Simulation summary

compound; symmetry; system; method; remark; result
β-Si3N4; P63/m; As on N's site, charge +1, spin 1/2, on the N site with 3 Si at a mean 1.73 Å, about C3h symmetry, nucleus: Si with 4 N at 1.72 to 1.74 Å, 4.39 Å from the atom with the most spin, mean of 6 alike; hybrid DFT (HSE06); "this charge is never the stable one; the isotropic part lacks core polarization"; "principal ²⁹Si hyperfine value (smallest in size) -0.80 MHz; principal ²⁹Si hyperfine value (middle in size) -0.91 MHz; principal ²⁹Si hyperfine value (largest in size) -1.68 MHz"
CH2CCH* → CH2* + CHC* on Si-terminated IrSi(011) (b < a < c); -; -; r²SCAN+rVV10//rev-vdW-DF2; not checked against measurements; reaction energy (each species adsorbed separately) 0.36 eV
a-TiO2 (4.1 OH/nm²); -; inhibitor layer of butanethiol (bound by BuSH + OH* → C4H9S* + H2O), inhibitor coverage 0.7 nm⁻² (molecules), 1.46 nm² cell; r²SCAN+rVV10; one patch of a glass that a learned potential made; "highest occupied level of the slab (relative to vacuum) -6.27 eV; lowest unoccupied level of the slab (relative to vacuum) -4.69 eV"
amorphous indium-zinc oxide (2:1 In:Zn); -; "Zn atom (neighbours O at 1.94, 1.95, 2.02 and 2.05 Å; H at 1.85 Å; nearest metal Zn at 2.75 Å; 1.85 Å from the defect) at interstitial H (charge 0; as H on metal; nearest metals Zn at 1.8 Å, Zn at 1.9 Å, Zn at 2.4 Å, In at 2.6 Å and In at 2.9 Å)"; HSE06 on r²SCAN geometries; "a learned potential made the glass; the structure isn't a minimum in HSE06; the isotropic part lacks core polarization; this form is never the stable one in HSE06"; "isotropic ⁶⁷Zn hyperfine coupling -53.2 MHz; principal ⁶⁷Zn hyperfine value (smallest in size) -44.4 MHz; principal ⁶⁷Zn hyperfine value (middle in size) -51.5 MHz; principal ⁶⁷Zn hyperfine value (largest in size) -63.6 MHz"
hydrogenated amorphous carbon (a-C:H) with 36% H (modelled as C96H54); -; one HCl molecule, at one cell's lowest site, centred 2.36 Å from the nearest atom of the undisturbed glass, closest contact H to H 2.07 Å; r²SCAN+rVV10; "not checked against measurements; the glass is a bond-switching model; for the intact gas, which may also react with the glass"; "solution energy (from the free gas, negative if bound) 0.15 eV; zero-point correction to the solution energy 0.06 eV"
the reaction Al(CH3)ClF* → AlClF* + CH3* on Al/Rh-terminated RhAl(110); -; -; harmonic transition-state theory on optB88-vdW//rev-vdW-DF2; the same calculation in rev-vdW-DF2 missed its lab check on barriers; "log10 of the forward rate constant in s⁻¹ (200 °C) 8.4; log10 of the forward rate constant in s⁻¹ (300 °C) 9.1; log10 of the forward rate constant in s⁻¹ (400 °C) 9.5; log10 of the backward rate constant in s⁻¹ (300 °C, per site at unit coverages) 10.6; log10 of the reaction probability per collision from the gas (300 °C) 0.0"
SiGe (space group F-43m) doped with Bi to 1.5×10²¹ cm⁻³ (6.25% substitution of Si); -; ordered-alloy model, periodic arrangement of neutral dopant atoms, cell size and shape as in the undoped r2SCAN bulk; DFT (r2SCAN); not checked against measurements; change from spin-orbit coupling in the Fermi level's depth in the band (undoped host with as many electrons in rigid bands) 0.000 eV
InGaZnO4 in a low-density amorphous state at 4.75 g/cm³; -; "In atom (bonded to 6 O; 2.78 Å from the defect) at interstitial H (charge +1; as a hydroxyl; nearest metals In at 2.8 Å, In at 2.8 Å, Ga at 2.8 Å, In at 2.9 Å and Ga at 2.9 Å)"; HSE06 on r²SCAN geometries; "such values missed their lab check, which had only other elements; a learned potential made the glass"; quadrupole coupling C_Q of ¹¹⁵In 231 MHz